First-principles data

With PBE0-D3(BJ)/SMD//B3LYP-D4, we obtain for the aqueous reaction of HF2⁻ and NH4⁺ with SiF3-NHSiH3 (a model cluster for Si3N4) that breaks the Si–N bond (1 M pre-complexed etchant, +3 explicit H2O, associative route) (remark: this method missed its lab check) a Gibbs energy of the product complex relative to the separated reactants (25 °C) of -62.2 kJ/mol.
With r2SCAN-D4/SMD//B3LYP-D4, we obtain for the reaction in which H2O2 in water oxidizes the germanium–silicon bond of the SiGe model cluster Ge(OH)2F-SiH3 (reactants plus 3 explicit H2O, etchant conc. 1 M, multistep oxidative route) (remark: this method missed its lab check) a Gibbs energy of the product complex relative to the separated reactants (25 °C) of -417.1 kJ/mol.